Task: estimate the DFT (r2SCAN) result for Ba2OTe (space group P4/nmm) (-2% biaxial strain in the (001) plane).
Answer: effective mass of electrons 0.38 m_e

Task: estimate the SCC-DFTB+LJ (tight binding) result for monoclinic C22H14N2O2S (space group C2/c, no. 15) (-0.8% biaxial strain in the (100) plane) (remark: doubtful).
Answer: effective mass of electrons 7.69 m_e

Q: What does DFT-PBEsol give for BaAl2ZrO6 (space group P21/c) (at 5 GPa) (remark: doubtful)?
A: The effective mass of electrons is 0.51 m_e.

Q: What does EV93 give for 2H-GaP (+3% shear strain between [1-100] and [0001])?
A: The effective mass of electrons is 0.21 m_e.
Measurements on unstrained GaP (F-43m) find an electron mass of 0.35 m_e (298 K).

Q: What does LAK give for Ce2HfO6 (space group P-3m1) (-1% uniaxial strain along [0001]) (remark: doubtful)?
A: The effective mass of electrons is 4.69 m_e.

Q: What does r2SCAN+D4 give for monoclinic C12H12S4 (space group P2_1/c, no. 14)?
A: The effective mass of electrons is 2.91 m_e.

Task: estimate the DFT-PBEsol result for orthorhombic Au2 Ge1 Mg1 S4 (space group Pmn2_1, no. 31).
Answer: effective mass of electrons 0.42 m_e

Q: What does hybrid DFT (HSE06) give for ScY6GaN8 (space group P3m1) (remark: doubtful)?
A: The effective mass of electrons is 0.51 m_e.